Simulation summary

compound	system	method	remark	ΔE_TS (vs. separated reactants) [eV]	activation energy from the adsorbed state [eV]	ΔE_TS, inhibited minus uninhibited surface, each at its best site [eV]	reaction energy from the separated reactants to the adsorbed products [eV]	overall reaction energy, separated reactants to separated products [eV]
methylated amorphous SiO2 with 2.8 × 10¹⁴ Si-CH3/cm² and 1.4 × 10¹⁴ OH/cm² (SiOCH model)	reaction O-H* + Ta(NMe2)5 → O-Ta(NMe2)4* + HNMe2 (Ta(NMe2)5 = pentakis(dimethylamido)tantalum) at a full inhibitor layer of (dimethylamino)trimethylsilane (bound by SiMe3(NMe2) + H* → SiC3H9* + C2H7N; 0.7 per nm²), 1.45 nm² of surface per supercell	rev-vdW-DF2//r2SCAN+rVV10	not checked against measurements; one patch of a glass that a learned potential made; the slab may have a lower form	0.23	0.93	1.04	-0.82	-0.48